Computed values

A nickel-on-gallium substitution in gallium nitride was studied in DD-RSH-CAM (remark: this charge state isn't settled), where its r$_{min}$(Ni–N), charge state q = +1 equals 1.92 Å, its Ni off-site displacement, q = +1 equals 0.00 Å, its r$_{min}$(Ni–N), charge state q = 0 equals 1.93 Å, its Ni off-site displacement, q = 0 equals 0.01 Å, its r$_{min}$(Ni–N), charge state q = -1 equals 2.02 Å and its Ni off-site displacement, q = -1 equals 0.05 Å. Interstitial Ni in ScAl7N8 (Cm) (an ordered alloy) was studied in DD-RSH-CAM, where its r$_{min}$(Ni–N), charge state q = +2 equals 1.99 Å, its r$_{min}$(Ni–N), charge state q = +1 equals 1.90 Å, its r$_{min}$(Ni–N), charge state q = 0 equals 1.89 Å and its r$_{min}$(Ni–N), charge state q = -1 equals 1.93 Å.